- orthorhombic Cu₂NiCo₄Ru (space group #71): r²SCAN (remark: doubtful: the cell and its end members may not have kept one structure) mixing energy relative to RuNi₅Cu₂ and RuCo₅Cu₂ in the Immm structure 0.839 meV per atom